Calculated properties

Q: What does r2SCAN+rVV10 give for C substituting for Se in free-standing monolayer 2H-WSe2 (remark: a lower bound, as the guest's own compounds aren't counted; not checked against measurements)?
A: The formation energy when neutral (W-rich, with C from graphite) is 2.29 eV and the formation energy when neutral (Se-rich, with C from graphite) is 3.11 eV.

Task: estimate the HSE06 result for Cr_W–H_ad defect pair in a free-standing trigonal-prismatic (2H) WS2 monolayer (remark: a hybrid suits the metal reservoir poorly; not checked against measurements).
Answer: formation energy when neutral (from bcc Cr, H2 gas and bcc W) 2.21 eV

Q: What does HSE06 give for substitutional chlorine on the sulfur sublattice of a suspended 2H-MoS2 monolayer at 2% compressive biaxial strain (remark: not checked against measurements)?
A: The formation energy when neutral (from Cl2 gas and α-S) is 1.39 eV.

Task: estimate the HSE06 result for Sn substituting for Te in free-standing monolayer 2H-MoTe2 (remark: a lower bound, as the guest's own compounds aren't counted; not checked against measurements).
Answer: formation energy when neutral (Mo-rich, with Sn from α-Sn) 1.71 eV and formation energy when neutral (Te-rich, with Sn from α-Sn) 2.21 eV

Q: What does r2SCAN+rVV10 give for Re-for-B substitution in a suspended h-BN monolayer (remark: depends on the cell's size; not checked against measurements)?
A: The formation energy when neutral (from hcp Re and α-B) is 8.90 eV.